crystal	symmetry	system	theory	remark	result
metallic rhodium	Fm$\bar{3}$m	pure shear stress on the (111) plane in the [$\bar{1}$$\bar{1}$2] direction	r2SCAN meta-GGA	not checked against measurements	engineering shear strain at the peak stress 21 %
clean platinum (111) surface	-	reaction MoCl5 → MoCl4* + Cl*, 10 Pa gas pressure, 1.07 nm² cell	transition-state theory on r2SCAN+rVV10	this method missed its lab check on sticking probabilities; includes a change of the surface's moments; its electronic state is in doubt	Arrhenius activation energy of the reaction from the adsorbed state (250 °C) 0.18 eV; log10 of the prefactor of the reaction from the adsorbed state in s⁻¹ (250 °C) 12.9; log10 of the rate constant of the reaction from the adsorbed state in s⁻¹ (250 °C) 11.2; log10 of the forward rate per site in s⁻¹, ignoring the reverse reaction (250 °C) 4.1
amorphous SiOₓ with x = 1.5 (modelled as Si44O66)	-	reaction Si-Si + NH3 → Si-NH2 + H-Si of one molecule with one Si-Si bond, mean over 3 typical bonds	rev-vdW-DF2 on r2SCAN+rVV10 geometries	the same calculation in r2SCAN+rVV10 missed its lab check on reaction energies; the glass is a bond-switching model; many such bonds gave no path	reaction energy (from the free gas and the empty glass, negative if favourable) 0.52 eV
Mo native oxide, modeled as a-MoO$_3$ with 4.1 OH/nm²	-	HfCl4 adsorbed on a full inhibitor layer of butylphosphonic acid (bound by BuPO3H2 + OH* → PC4H10O3* + H2O; 3.4 per nm²), less one molecule per cell,, simulation cell cross-section 1.46 nm²	r2SCAN+rVV10	one patch of a glass that a learned potential made; the reference layer relaxed to a lower form	shortest distance from the molecule's Cl to an inhibitor's H 2.02 Å; shortest distance from the molecule's Hf to the surface's O 2.31 Å; shortest distance from the molecule's Hf to an inhibitor's O 2.11 Å; height of the precursor's Hf above the undisturbed layer's top heavy atom -2.3 Å; net Bader charge of the adsorbed molecule -0.04 e
the reaction P2* → 2 P* on Mo(321)	-	-	harmonic transition-state theory on rev-vdW-DF2	this method missed its lab check on barriers; no saddle, as the path falls straight to the products	log10 of the forward rate constant in s⁻¹ (200 °C) 11.3; log10 of the forward rate constant in s⁻¹ (300 °C) 11.6; log10 of the forward rate constant in s⁻¹ (400 °C) 11.8; log10 of the backward rate constant in s⁻¹ (300 °C, per site at unit coverages) -2.1
Y-doped 180° (010) domain wall (Y on the Hf site) in the polar orthorhombic Pca2_1 phase of Hf$_{0.5}$Zr$_{0.5}$O$_2$	-	cation-ordered (planes alternating along c), tetragonal pattern and polar-layer alignment preserved, q = -1 defect at (0, 0, 0) referred to the nonpolar parent cell, 53 Å² of boundary per defect	LDA on r2SCAN+rVV10 geometries	not checked against measurements; uncorrected for its images' field, which can attract the wall	size of its energy difference between the two domains 0.000 eV
H_i near the a-HfO$_2$/a-SiO$_2$ interface	-	depth of 3.8 Å in amorphous HfO$_2$ from interface 1, 1 O neighbor(s) in charge state +1, 3 Hf neighbor(s) in charge state -1	TASK	one site in one model; the same calculation in HSE06 missed its lab check	effective correlation energy U (charge 0) -4.52 eV
oxygen vacancy with incorporated hydrogen near the interface between amorphous HfO$_2$ and the amorphous InGaZn$_4$O$_7$ beneath it	-	0.6 Å from interface 1 on the amorphous InGaZn$_4$O$_7$ side	HISS	one site in one model; one charge is only metastable; the passivant doesn't stay bonded at the defect; a nearby site is lower; a lower state of another sort isn't counted; includes a wider rearrangement of the stack; its depth differs with its charge; the same calculation in HSE06 missed its lab check	transition level above valence band of amorphous InGaZn4O7 (+3/+2) 5.87 eV
Si(111) covered by 1 ML H (one per top Si atom)	-	etch step I(g) → I (on the site's own Ge), with the surface's Ge-I parted (the first reaction of I• near the Ge-Si back bond of (*Si)GeI3), 1.15 nm^2 surface supercell	RPBE//r2SCAN+rVV10	r2SCAN+rVV10 missed its lab check on barriers; a barrierless path may exist; another bond may react more easily; semilocal DFT tends to lower or remove radicals' barriers	activation barrier (from the adsorbed state) 0.80 eV; reverse barrier 0.78 eV
a-Ga-Zn-O (cation ratio Ga:Zn = 1:1)	-	H atom (neighbours Ga at 1.64 Å (which has 3 O), Zn at 1.96 Å (3 O); nearest O at 2.82 and 2.84 Å) at an O vacancy holding one H (charge 0; as H on metal; the missing O was bonded to 2 Ga and 1 Zn; nearest metals Ga at 1.8 Å, Zn at 2.0 Å, Ga at 2.9 Å, Zn at 3.0 Å and Zn at 3.1 Å)	r2SCAN meta-GGA	not checked against measurements; a learned potential made the glass; this form is never the stable one in HSE06	isotropic ¹H hyperfine coupling 21.3 MHz; principal ¹H hyperfine value (smallest in size) 17.7 MHz; principal ¹H hyperfine value (middle in size) 17.8 MHz; principal ¹H hyperfine value (largest in size) 28.5 MHz
vacant O site in amorphous Ga–Zn oxide (Ga:Zn = 2:1)	-	structure 4, 168 atoms per cell	r2SCAN + transition-state theory	a learned potential made the glass; not checked against measurements	activation energy of the defect's diffusivity (charge +2, 100 to 400 °C) 1.38 eV; log10 of the diffusivity's Arrhenius prefactor in cm²/s (charge +2, 100 to 400 °C) -1.7
bare NiAl(110)	-	surface Al atom (bonded to 6 Ni and 3 Al, and to Cl and P of the adsorbate; level with the adsorbate-free surface's top heavy atom) beside reacted PCl3 (split into P (on Al and Ni) and 3 × Cl (on Al and Ni)), coverage 1.08 per nm²	r2SCAN ΔSCF on r2SCAN+rVV10 geometries	its lab check passed, but had no case like this; other products may be lower	core-level Al 2p3/2 binding-energy shift (relative to the substrate's own line) 0.73 eV; initial-state part of the Al 2p3/2 shift (relative to the substrate's own line) 0.70 eV; final-state (screening) part of the Al 2p3/2 shift (relative to the substrate's own line) 0.03 eV
the aqueous cleavage of the Si-N bond of SiF3-NHSiH3 (a cluster model of silicon nitride) by HF with acetic acid	-	3 further explicit waters, etchant at 1 mol/L, its parts already together, associative path	LC-ωPBE-D3(BJ)/SMD//B3LYP-D4	this method missed its lab check	Gibbs energy of the third intermediate relative to the separated reactants (adduct, 25 °C) -57.2 kJ/mol; Gibbs energy of the fourth transition state relative to the separated reactants (Si-N breaks and H transfer, 25 °C) -12.2 kJ/mol; Gibbs energy of the product complex relative to the separated reactants (25 °C) -61.2 kJ/mol
wurtzite ZnO with Sr on 25% of the cation sites	-	stress-free, one quasi-random Zn36Sr12O48 cell, single domain	HSE06 hybrid DFT	the same calculation in r2SCAN+rVV10 missed its lab check	piezoelectric constant d33,f of a clamped film (along c) 8.96 pm/V
amorphous Si3N4 with 4.3 NH2 and 4.3 NH per nm²	-	reaction N-H* + HfCp(NMe2)3 → N-Hf(C5H5)(NMe2)2* + HNMe2 (HfCp(NMe2)3 = (cyclopentadienyl)tris(dimethylamido)hafnium) at a full inhibitor layer of butyltrihydroxysilane (bound by Si(nBu)(OH)3 + NH2* → SiC4H11O3* + NH3; 3.4 per nm²), less one molecule per cell,, 1.16 nm² cell	ωB97M-V//r2SCAN+rVV10	not checked against measurements; an unconfirmed saddle; its edge-sharing tetrahedra may be unusually reactive; one patch of a glass that a learned potential made; the reference layer relaxed to a lower form; the slab has a lower form	transition-state energy (relative to the separated reactants) 0.87 eV; activation barrier (from the adsorbed state) 2.09 eV; shift of the transition-state energy by the inhibitor (inhibited less uninhibited surface, each at its best site) 1.41 eV
gas-phase reaction PCl2(OEt) → PCl2 + OEt	-	-	a collision-limit estimate on r2SCAN-D4//PBE0-D3(BJ)	not checked against measurements	log10 of an upper bound on the high-pressure rate constant in s⁻¹ (200 °C) -17.3; log10 of an upper bound on the high-pressure rate constant in s⁻¹ (300 °C) -10.8; log10 of an upper bound on the high-pressure rate constant in s⁻¹ (400 °C) -6.2